1. Mo6AgNi (Pm-3): PBEsol (remark: without LO-TO splitting) top zone-centre optical mode 266 cm-1
2. hafnium tetrachloride (I-42m): PET-OMAD-S+D3(BJ) (machine-learned potential) (remark: without LO-TO splitting) top zone-centre optical mode 383 cm-1
3. ScAl2N3 (Immm): r2SCAN (remark: without LO-TO splitting) top zone-centre optical mode 688 cm-1
4. InGaSSe (P6_3mc), +1.5% shear strain between [1-100] and [0001]: HSE06+D3 (remark: without LO-TO splitting) top zone-centre optical mode 317 cm-1
5. GeBiTe3 (R-3), +4.5% uniaxial strain along [1-100]: PET-OMat-S+D3(BJ) (machine-learned potential) (remark: without LO-TO splitting) top zone-centre optical mode 278 cm-1
6. MnCo2Sn (Fm-3m), +1.5% uniaxial strain along [110]: SevenNet-l3i5 (machine-learned potential) (remark: without LO-TO splitting) top zone-centre optical mode 209 cm-1
7. TiVS2Te2 (P-6m2), on the lattice of TiMoS2Te2: r2SCAN+rVV10 (remark: without LO-TO splitting) top zone-centre optical mode 368 cm-1
8. Rb2PdS2 (Immm), on the lattice of K2PdS2: r2SCAN+D3(BJ) (remark: without LO-TO splitting) top zone-centre optical mode 346 cm-1
9. Sr3Y4O9 (R3): SevenNet-0 (machine-learned potential) (remark: without LO-TO splitting) top zone-centre optical mode 619 cm-1
10. Zn4SSe2Te (Pmm2): PET-OMAD-S (machine-learned potential) (remark: without LO-TO splitting) top zone-centre optical mode 285 cm-1
11. GeSi11C2 (R3m), -0.8% uniaxial strain along [0001]: PBEsol (remark: without LO-TO splitting) top zone-centre optical mode 730 cm-1
12. AgCuF6 (P312), +3.6% shear strain between [11-20] and [1-100]: PBEsol (remark: without LO-TO splitting) top zone-centre optical mode 501 cm-1